Computed values

| crystal | symmetry | system | method | remark | result | measured |
|---|---|---|---|---|---|---|
| CaIrCoSi2 | I-4m2 | - | PBEsol | - | cell volume per atom 15.6 A^3/atom | - |
| KGeSb | P63mc | - | r2SCAN | - | cell volume per atom 32.1 A^3/atom | - |
| ReGe | P213 | - | PET-OMat-S (machine-learned potential) | - | enthalpy of formation 0.12 eV atom⁻¹ | - |
| GeSiS4 | I-4 | - | optB88-vdW | doubtful: it relaxed to a cell whose proportions differ from the given one's by over 8% | cell volume per atom 22.9 A^3/atom | - |
| TaNbVSi6 | P2 | - | PBEsol | without LO-TO splitting | highest phonon wavenumber at q = 0 (without LO–TO splitting) 427 cm^-1 | - |
| Rb2ZnSnTe4 | I-42m | - | LDA | - | cell volume per atom 32.7 A^3/atom | - |
| Sc2Pd3In2 | R-3m | - | r2SCAN | - | bulk resistivity at room temperature 24.8 μΩ·cm | - |
| SrPb3S4 | R-3m | -1% uniaxial strain along [1-100] | Hartree-Fock+SOC | - | theoretical minimum direct energy gap 5.968 eV | - |
| LaHg3Al | I4mm | -0.5% biaxial strain in the (001) plane | PBEsol | - | lowest Γ-point phonon frequency excluding acoustic modes (imaginary reported as negative) 36.06 cm^-1 | - |
| double perovskite Sr2AlTaO6 | Fm-3m | -1.2% uniaxial strain along [001] | r2SCAN | - | cell volume per atom 11.7 A^3/atom | - |
| CdPSeS2 | C2/m | - | HSE06+D3 | without LO-TO splitting | highest phonon wavenumber at q = 0 (without LO–TO splitting) 580 cm^-1 | - |
| ZrSn2S5Se | P3m1 | - | MACE-MPA-0+D3(BJ) (machine-learned potential) | - | cell volume per atom 22.4 A^3/atom | - |
| BaCd2 | Fd-3m | - | MS-PBEl | - | average DOS within approximately ±0.2 eV of the Fermi level 0.940 states/eV per atom | - |
| chalcopyrite LiInTe2 | I-42d | - | PBEsol | - | εs 10.0 | static permittivity = 7.9 (tetragonal) |
| InGaAl2P4 | P-42m | - | PBEsol | without LO-TO splitting | highest phonon wavenumber at q = 0 (without LO–TO splitting) 423 cm^-1 | - |
| PbAl2Si2O8 | P-3 | - | MS0 | - | conduction-band effective mass 0.66 m₀ | - |
| KNa2CdH5 | Immm | - | AM05 | - | cell volume per atom 14.8 A^3/atom | - |
| Ba2Cu2STeSe | Cm | +2% biaxial strain in the (001) plane | r²SCAN+D3(BJ)-ATM | - | E_strain 4.256 meV/atom; average in-plane stress (σxx + σyy)/2 (tensile > 0) 1.276 GPa | - |
| Fr2WOCl5 | I4mm | - | HSE06 | - | bulk modulus B0 9 GPa | - |
| InAl2N3 | Cmc21 | - | GW (G₀W₀@r²SCAN) | - | theoretical minimum direct energy gap 3.717 eV | - |
| ordered Zr0.5Ti0.5Te2 | P2/m | +5.4% shear strain between [010] and [100] | LDA (VWN) | - | theoretical bandgap 0.00 eV | - |
| K2CdGeTe4 | I-4 | - | rMS-RPBEl | - | enthalpy of formation -0.62 eV atom⁻¹ | - |
| MgZn2Ga2O6 | R3m | - | HSE06 | - | theoretical bandgap 3.27 eV | - |
| SnPdTe3S | Cm | - | rev-vdW-DF2 | - | enthalpy of formation -0.16 eV atom⁻¹ | - |
| AgZnScSe3 | Cm | - | MACE-MPA-0 (machine-learned potential) | - | cell volume per atom 26.7 A^3/atom | - |
| RuIrO4 | Cmmm | - | r2SCAN | - | enthalpy of formation -1.08 eV atom⁻¹ | - |
| Y2TeH4 | R-3m | - | MACE-MPA-0 (machine-learned potential) | - | cell volume per atom 14.0 A^3/atom | - |
| Y3LuNi4Sb4 | P-43m | - | PBEsol | - | bulk modulus B0 103 GPa | - |
| CdHgZn3S5 | R3m | - | r2SCAN | doubtful: the k-mesh, or the interpolation on it, may be too coarse | c-axis κ_lat at 300 K 0.787 W/(m·K) | - |
| CsRbPb2I6 | Pmn21 | - | PBEsol+D3 | - | conduction-band effective mass 0.49 m₀ | - |
| CaZrBi2 | R-3m | +2.4% uniaxial strain along [1-100] | HSE12s | - | lowest Γ-point phonon frequency excluding acoustic modes (imaginary reported as negative) 87.06 cm^-1 | - |
| RhPdZnGe | P4mm | - | PBEsol | - | c-axis resistivity scaling figure of merit (ρ0λ) 19.19 10⁻¹⁶ Ω m² | - |